At the PBEsol + a Boltzmann-Landauer line model level, a polycrystalline fcc Au metallization line with a 1 nm insulating liner (trench twice as deep as wide, 295 K, diffuse walls, no grain boundaries) (remark: not checked against measurements; some of the line model's inputs missed their lab checks) shows a resistance per length, 12 nm wide trench of 351 Ω/μm.